| Crystal | Space group | System | Theory | Remark | Result |
|---|---|---|---|---|---|
| chlorine adatom on Si-terminated NbSi2(10-12) bearing 9.1 preadsorbed chlorine atoms per square nanometre | - | lateral cell area: 1.53 nm² | RPBE//rev-vdW-DF2 | the same calculation in rev-vdW-DF2 missed its lab check on clean surfaces; the surface itself rearranges; the layer rearranges into a higher form than its reference, and a lower one may exist; the layer has a lower arrangement that the search missed; the search may have missed a lower arrangement of the layer; may include a further rebuilding of the surface | adsorption energy E_ads (negative = bound) -3.01 eV; E_ads − E_ads(clean surface), positive if weaker 0.21 eV |
| Cu3Al | #59 | free-standing (100) nanofilm (thickness 0.63 nm), 3 atomic layers, a and b labelled so that a is the shorter | PBEsol on rescaled r2SCAN geometries | not checked against measurements | per-atom excess energy E_exc vs. bulk (0 K) 0.366 eV/atom; surface excess energy based on nominal area at 0 K 1.54 J/m2 |
| non-crystalline Ga2O3 | - | H atom (neighbours Ga at 1.63 Å (which has 4 O), Ga at 1.78 Å (4 O); nearest O at 2.38 and 2.41 Å) at interstitial H (charge -1; as H on metal; nearest metals Ga at 1.6 Å, Ga at 1.8 Å, Ga at 2.8 Å, Ga at 2.9 Å and Ga at 3.0 Å) | LAK on r2SCAN geometries | such values missed their lab check, which had only other elements; a learned potential made the glass; usually not the lowest form at this charge | NQCC C_Q for ²H 0.072 MHz; quadrupole asymmetry parameter η 0.36 |
| amorphous In-Zn oxide (In:Zn = 5:1) | - | O atom (bonded to 3 In and 1 Zn; 3.67 Å from the defect) at an O vacancy holding one H (charge +1; as H on metal; the missing O was bonded to 3 In; nearest metals In at 1.9 Å, In at 2.0 Å, In at 2.1 Å, Zn at 3.5 Å and In at 3.5 Å) | HSE06 on r2SCAN geometries | such values missed their lab check; a learned potential made the glass | ¹⁷O quadrupolar coupling constant C_Q 2.19 MHz |
| diffusion of the pair of substitutional Ta and a vacancy on Si sites in bulk C11b MoSi2 | - | - | PBEsol | not checked against measurements | activation energy for migration 1.24 eV |
| aqueous scission of the zirconium–oxygen bond in ZrF3-OZr(OH)3 (a molecular model for ZrO2) by HF in the presence of H3O⁺ | - | 3 extra explicit H2O, [preassociated etchant] = 1 M, via initial coordination of the entering group to the metal | ωB97M-V/C-PCM//B3LYP-D4 | this method missed its lab check; includes the metal's uptake of water; the metal may hold too few waters; forms with a further bridge, which can be much lower, were left out | free energy of TS1 (Zr–F formation with H transfer) relative to the isolated reactants at 25 °C -147.0 kJ mol⁻¹; G(intermediate) − G(separated reactants) at 25 °C (bond intact, new non-aqua ligand on the metal) -212.2 kJ mol⁻¹; ΔG‡(TS2) with respect to the separated reactants for Zr–O bond scission at 25 °C -179.2 kJ mol⁻¹ |
| the reaction CH3CH(CH3)OH* → CH3C(CH3)OH* + H* on Ru(0001) precovered with 5.9 CH3 per nm² | - | 1.02 nm² cell | harmonic transition-state theory on rev-vdW-DF2 | this method missed its lab check on clean surfaces' barriers; may be too fast, as any rise to the separated fragments isn't counted | log10 of the forward rate constant in s⁻¹ at 200 °C -0.1; log10 of the forward rate constant in s⁻¹ at 300 °C 1.9; log10 of the forward rate constant in s⁻¹ at 400 °C 3.4; common logarithm of the reaction probability per surface collision from the gas phase at 300 °C, layer blocking not included -10.0 |
| cubic Sc2O3 | #206 | zirconium–nitrogen complex (Zr_Sc–N_O), minimum-energy configuration at every charge state | HSE06 | not checked against measurements | relaxation volume at charge +1, Fermi level at the top of the valence band 4.1 Å^3; relaxation volume for q = +1, EF at the CBM 5.4 Å^3 |
| wurtzite AlN | P63mc | Ti on Al's site next to interstitial H, net spin 0 μB at charge 0 and 1 μB at charge -1 | r²SCAN | - | mass-weighted structural difference ΔQ = (Σ mi ΔR_i²)^½ between charge states 0 and -1 0.86 amu^½ Å; ΔR_max between charge states 0 and -1 0.09 Å |
| In-Zn-O in the amorphous phase (In:Zn at. ratio 1:2) | - | O atom (bonded to 4 Zn; 3.10 Å from the defect) at an O vacancy holding one H (charge +1; as H on metal; the missing O was bonded to 4 Zn; nearest metals Zn at 1.9 Å, Zn at 1.9 Å, Zn at 2.0 Å, Zn at 2.5 Å and Zn at 3.5 Å) | r²SCAN | not checked against measurements; a learned potential made the glass; without the cell's charged background, about 0.2 eV higher per unit of positive charge; with the core hole its sign may differ | initial-state contribution to the O 1s binding energy shift from the average over O atoms in the defect-free film 0.73 eV; O 1s binding energy shift in the initial-state approximation, relative to the same atom without the defect 0.15 eV |
| fully strained Al0.25Ga0.75N epilayer on GaN(0001) | - | N atom (bonded to 4 Ga at 1.93 to 1.97 Å; 3.2 Å from the defect's centre; 4.2 Å into the GaN from the interface at the Ga face (0001) of GaN) at an N vacancy (charge +1; 4.2 Å into the GaN from the interface at the Ga face (0001) of GaN) in a stack | HSE06 | one small model of the interface; the alloy is an ordered stand-in | ground-state intrinsic atomic orbital (IAO) charge on the nitrogen atom -0.84 e |
| rutile (TiO2) | - | chromium replacing titanium (Cr_Ti), charge -1, spin 3/2, about D2h symmetry, nucleus: Ti with 6 O at 1.93 to 2.02 Å, 3.54 Å from the atom with the most spin, mean of 4 alike | HSE06 | not checked against measurements | ⁴⁷Ti quadrupolar coupling constant -15.8 MHz; η 0.05 |